formula & symmetry & system & method & m$_h$* (harmonic average over directions) [m0] & elastic strain energy [meV atom⁻¹] & σ (uniaxial, tension positive) [GPa] \\
\hline
In2AlGa2P4As & Cm & +2.4% uniaxial strain along [100] & r²SCAN & 0.227 & 4.955 & 2.907 \\